crystal & system & functional & ⁶⁹Ga quadrupolar coupling constant CQ [MHz] & Voronoi spin population of the atom [electrons] \\
\hline
gallium nitride (GaN) & Os at the Ga position, charge +2, spin 1/2, about Cs symmetry, nucleus: Ga with 4 N at 1.92 to 2.01 Å, 3.19 Å from the atom with the most spin & DD-PBE0 on HSE06 geometries & 21.7 & -0.001 \\